DD-RSH-CAM predicts that copper in an interstitial position in diamond cubic elemental silicon has a closest copper–silicon distance, charge state +1 of 2.42 Å and a closest copper–silicon distance, charge state 0 of 2.42 Å.
r2SCAN predicts that a copper atom occupying a carbon lattice site in 4H-carborundum (lattice site of multiplicity 2 and Wyckoff letter a, bonded to 4 Si, bond lengths averaging 1.89 Å) has a closest copper–silicon distance, charge state -2 of 2.04 Å and a displacement of Cu from the lattice site in charge state -2 of 0.05 Å.
DD-RSH-CAM predicts that interstitial Cu in GeSi3 in P-4m2 (an ordered alloy) has a closest copper–silicon distance, charge state +1 of 2.46 Å and a closest copper–silicon distance, charge state 0 of 2.40 Å.
DD-RSH-CAM gives copper in an interstitial position in B20 ruthenium monosilicide (remark: this charge state isn't settled) a closest copper–silicon distance, charge state -1 of 2.09 Å.